Kr (Fm-3m)
functional: rVV10
remark: doubtful
mh* (harmonic average over directions): 1.605 m0

WTa2Si2C5 (R3m, #160)
functional: PET-OMAD-S (machine-learned potential)
cell volume per atom: 12.3 Å^3/atom